crystal & space group & case & functional & net spin moment [μ_B/atom] \\
\hline
PtNi6Ge (platinum nickel germanide) & P-6m2, hexagonal & spins antiparallel between neighbouring (0001) planes & rMS-RPBEl & 0.38 \\